hafnium tungsten titanium oxide (HfWTi₂O₈) (Cmmm) by PBEsol+U -> N(E) within ~0.4 eV of EF 0.286 states/eV per atom, spin polarization P close to the Fermi level 57.57 %, maximum local spin moment 0.977 Bohr magnetons